formula & space group & case & theory & remark & result \\
\hline
Nb$_{8}$Fe & #69 & (001) facet, film thickness 6.8 Å & N12 & - & work function Φ 4.38 eV \\
TiMo$_{3}$S$_{6}$Te$_{2}$ & #1 & $\mathrm{Va_{Mo}}$ (q = 0) center (site 3 of 3), simulation box of 24 atoms & r2SCAN+D3(BJ) & doubtful: the cell, or its vacuum, may be too small for this result & average outward displacement of the defect's nearest neighbors 0.098 Å; max. displacement of host atoms 0.640 Å \\
NaCd4P3 & R-3m & (11-20) surface, 8.6 Å film & PBEsol+D3(BJ) & - & valence band maximum below the vacuum level 4.42 eV \\
V$_{2}$Pd$_{8}$As & #2 & $\mathrm{Au_{Pd}}$ center (next to 1 As), 1 in every 24 substituted & optPBE-vdW & - & ΔE$_{sub}$ 0.47 eV \\